Computed values

| Crystal | Symmetry | System | Functional | Remark | Result |
|---|---|---|---|---|---|
| Pt2Cu3Al3 | P-62m | on the lattice of Ni2Cu3Al3 | HSE06 | - | density of states within about 0.2 eV of the Fermi energy 0.197 states/eV per atom |
| Ni2AuSn2 | P3m1 | at 6 GPa | HSE12 | - | density of states within about 0.2 eV of the Fermi energy 0.257 states/eV per atom |
| Hf$_3$Si$_2$ | No. 127 | biaxially strained by -2% in the (110) plane | AM05 | - | density of states within about 0.2 eV of the Fermi energy 0.659 states/eV per atom; strain energy 13.32 meV atom⁻¹; avg. in-plane stress (+ = tension) -6.257 GPa |
| BaCdCu$_2$P$_2$ | No. 164 | lattice parameters set to BaMgCu$_2$P$_2$ values | PBEsol | - | density of states within about 0.2 eV of the Fermi energy 0.117 states/eV per atom |
| TiCo$_3$B | No. 221 | - | rSCAN | doubtful: the average over energy may be far from the value at the Fermi level itself, and can even change the other way | density of states within about 0.2 eV of the Fermi energy 0.315 states/eV per atom |
| Al4AsSbBi2 | P2/m | - | PBEsol | - | density of states within about 0.2 eV of the Fermi energy 0.437 states/eV per atom |
| Ti$_3$MoN$_2$ | No. 44 | - | PBEsol | doubtful: the average over energy may be far from the value at the Fermi level itself, and can even change the other way | density of states within about 0.2 eV of the Fermi energy 0.698 states/eV per atom |
| SrRhGe$_3$ | No. 107 | at a pressure of 5 GPa | rev-vdW-DF2 | - | density of states within about 0.2 eV of the Fermi energy 0.335 states/eV per atom |
| TiAuZn$_2$ | No. 123 | - | HSE06 | - | density of states within about 0.2 eV of the Fermi energy 0.629 states/eV per atom; average v$_F$ 5.042 10⁵ m/s; isotropic shear modulus μ (Hill approximation) 42.71 GPa; polycrystalline Young's modulus (Hill) 114.5 GPa; C$_{11}$ 153.5 GPa; C$_{12}$ 122.8 GPa |
| dihafnium sulfide | No. 194 | [11$\bar{2}$0] axis strained uniaxially by -1.2% | LDA | doubtful | density of states within about 0.2 eV of the Fermi energy 0.476 states/eV per atom |
| YCu$_3$P | No. 107 | - | PBEsol | - | density of states within about 0.2 eV of the Fermi energy 0.385 states/eV per atom; isotropic shear modulus μ (Hill approximation) 50.17 GPa; polycrystalline Young's modulus (Hill) 133.3 GPa; C$_{11}$ 200.5 GPa; C$_{12}$ 72.22 GPa; C$_{13}$ 113.4 GPa |
| Hf$_2$TiSSe$_5$ | No. 8 | at a pressure of 3 GPa | optB88-vdW | - | density of states within about 0.2 eV of the Fermi energy 0.135 states/eV per atom |
| AuAl | No. 198 | - | HISS | - | density of states within about 0.2 eV of the Fermi energy 0.163 states/eV per atom |
| LaSi3 | Pmmn | - | r²SCAN | - | density of states within about 0.2 eV of the Fermi energy 0.422 states/eV per atom |
| La$_2$Au$_3$Cu | No. 25 | - | vdW-DF-C09 | - | density of states within about 0.2 eV of the Fermi energy 0.689 states/eV per atom |
| Pt$_5$Al | No. 123 | - | LDA | - | density of states within about 0.2 eV of the Fermi energy 1.113 states/eV per atom |
| Cd$_2$Au$_3$Si | No. 166 | lattice parameters set to Cd$_2$Ni$_3$Si values | rVV10+SOC | - | density of states within about 0.2 eV of the Fermi energy 0.178 states/eV per atom |
| Sr$_2$NiAl$_2$Ga | No. 187 | lattice parameters set to Sr$_2$PdAl$_2$Ga values | PBEsol | - | density of states within about 0.2 eV of the Fermi energy 0.730 states/eV per atom |
| SrPt$_3$Zn$_2$ | No. 191 | - | r2SCAN+rVV10 | - | density of states within about 0.2 eV of the Fermi energy 0.334 states/eV per atom |
| Nb2Sn | Cmmm | on the lattice of Hf2Sn | WC | - | density of states within about 0.2 eV of the Fermi energy 0.725 states/eV per atom |
| Mg$_2$Pd$_3$Zn | No. 123 | - | LDA (VWN) | - | density of states within about 0.2 eV of the Fermi energy 0.307 states/eV per atom |
| MgTi$_2$Sn | No. 123 | lattice parameters set to MgSc$_2$Sn values | r²SCAN | doubtful: the run may have ended in a false, metastable or unconverged electronic or spin state | density of states within about 0.2 eV of the Fermi energy 1.154 states/eV per atom; average v$_F$ 2.567 10⁵ m/s; largest single-site spin moment (m$_{max}$) 0.015 μ_B |
| ZrCu4Al | F-43m | - | MS-B86bl | - | density of states within about 0.2 eV of the Fermi energy 0.572 states/eV per atom |
| PdNi$_2$InSb | No. 156 | at a pressure of 5 GPa | r²SCAN | - | density of states within about 0.2 eV of the Fermi energy 0.492 states/eV per atom |